Computed values

Within HSE06+D3(BJ), KSeS7 [Cm] is found to have an enthalpy of formation of -0.19 eV per atom.